Simulation summary

Within r²SCAN on r²SCAN+rVV10 geometries, an N atom (in C6H18N3Sn; bonded to 2 C and Sn, and to In of the surface; one of 2 alike) of the adsorbed product of the step O-H* + Sn(NMe2)4 → O-Sn(NMe2)3* + HNMe2 on hydroxylated bixbyite In<sub>2</sub>O<sub>3</sub>(111) substrate with 3.4 × 10¹⁴ bridging OH groups/cm² (adsorbate coverage of 0.56 per nm²) (remark: the product may have lower forms) is found to have a Bader effective charge of nitrogen in the ground state of -1.23 e, a Bader charge of N with the core hole (hole charge included) of -1.18 e and a ΔN<sub>Bader</sub> of the adsorbate (core-hole state minus ground state, overestimates charge transfer) of 0.25.